compound  system  theory  remark  result
otherwise adsorbate-free Ge(001)-2×1 at +1.5% in-plane strain  reaction SiH2* → SiH* + H* (decomposition of an adsorbed fragment; the group's H moves to a surface Ge atom that is bonded to its site) bridging neighbouring atoms of two dimers in one row (Ge and Ge), 2.64 nm² cell  rev-vdW-DF2//r2SCAN+rVV10  not checked against measurements; a state with two lone dangling bonds may have a lower, spin-polarized form  reaction energy ΔE 0.12 eV
baddeleyite (ZrO<sub>2</sub>)  N<sub>i</sub>, charge -1, on the O site with 3 Zr at 2.05 to 2.16 Å  r2SCAN  -  Bader effective charge of an individual O atom at a distance of 1.5 Å from the defect center -0.91 e; Bader effective charge of an individual Zr atom at a distance of 2.1 Å from the defect center 2.60 e; average net Bader charge of 2 zirconium atoms at a distance of 2.2 Å from the defect centre 2.60 e; Bader effective charge of an individual O atom at a distance of 2.5 Å from the defect center -1.29 e; Bader charge of one O atom 2.7 Å from the defect center (lower value of the 2 types at that distance) -1.35 e; O Bader charge averaged over 2 atoms of the type with the higher signed value among 2 types 2.7 Å from the defect center -1.29 e
non-crystalline In–Ga–Zn oxide with [In]:[Ga]:[Zn] = 3:1:1  In atom (bonded to 5 O at 2.07 to 2.27 Å), defect-free, quenched sample 2  r2SCAN  such values missed their lab check, which had only other elements; a learned potential made the glass  indium-115 quadrupolar coupling C_Q 301 MHz; asymmetry parameter η of the electric field gradient tensor 0.47
Cu(111) (clean surface)  ordered monolayer of the thiol C6H6S (R-SH → RS* + ½ H2, R = phenyl), 4.55 molecules per nm², 2 per cell  optB88-vdW on rev-vdW-DF2 geometries  this kind of calculation missed its lab check; without the metal adatoms that real thiolates bind; such changes were mostly too negative; noisy by about 0.05 eV  work function shift ΔΦ on coating -1.23 eV